HISS run on NH-decorated oxygen vacancy close to the a-SiO2/a-InGaZnO4 interface in model 2, 3.2 Å into the amorphous InGaZnO4 from interface 1 (remark: one site in one model; a nearby site is lower; a lower state of another sort isn't counted; a lower structure may be missing; the passivant doesn't stay bonded at the defect; not checked against measurements) finished: ΔE_pass vs. gas-phase N2 and H2 molecules, negative if exothermic, EF at the mid-gap of a-InGaZnO4 = -0.10 eV, passivation reaction energy using NH3 as the source and giving off H2 (negative for exothermic), with EF at mid-gap of amorphous InGaZnO4 = 1.13 eV